Computed values

TiN(111) where the next N layer is entirely NH, reaction N-H* + Hf(NEtMe)4 → N-Hf(NEtMe)3* + HNEtMe (first ligand exchange), in-plane supercell area 0.93 nm²
functional: r2SCAN+rVV10
Hf-N internuclear distance across the new bond in the optimized product structure: 2.35 Å